We ran DFT (PBE) on neutral Si on the vanadium site in A15 V3Si (space group Pm-3n) (32-atom cell, Si-rich) and found that its formation energy is -0.71 eV.
When the (0001) surface of corundum-type In2O3 (space group R-3c) (4.8 Å film) is calculated with DFT (PBEsol), the mean distance to the nearest neighbour is 2.024 Å, the distance between the film's outermost nuclei is 3.116 Å and the shortest distance between two atoms is 1.991 Å.
We ran DFT (PBEsol) on the (010) surface of W3Ge2Si4 (space group C2/m) (9.2 Å film) and found that its work function is 4.52 eV.
When Ca6SnGeO2 (space group P4/mmm) is calculated with HSEsol, the calculated band gap is 0.37 eV.
We ran MACE-MPA-0 (machine-learned potential) on NaLiTaNbS6 (space group R3) and found that its formation energy is -0.89 eV/atom.
When WMo (space group Cmmm) is calculated with SevenNet-0 (machine-learned potential), the volume is 16.1 Å³/atom.
When the (11-20) face of Ge4Si3C (space group P3m1) (9.5 Å film) is calculated with DFT (PBE), the electron affinity is 4.45 eV.
When the (111) surface of Co3Pt (space group Pm-3m) (8.3 Å film) is calculated with DFT (PBEsol), the mean distance to the nearest neighbour is 2.456 Å, the distance between the film's outermost nuclei is 6.298 Å and the shortest distance between two atoms is 2.426 Å.
When the (110) face of rocksalt LaTe (space group Fm-3m) (9.0 Å film) is calculated with rVV10 (remark: doubtful), the density of states within about 0.2 eV of the Fermi level is 0.872 states/eV per atom.
When Li2CoTiO4 (space group C2/m) is calculated with CHGNet 0.3.0 (machine-learned potential) (remark: without LO-TO splitting), the highest zone-center phonon frequency is 518 cm-1.
When the (11-20) surface of GaAlNAs (space group R3m) (3.5 Å film) is calculated with DFT-LDA, the calculated band gap is 2.13 eV.
When substitutional Co on the Ru site in RuCuAl4 (space group I422) (1 in 4) is calculated with DFT (PBEsol), the substitution energy is 0.19 eV.